triclinic Sn2Cu4Ba2SeS5Te2 [P1, triclinic] was studied in PBEsol, where its volume equals 25 Å³ per atom.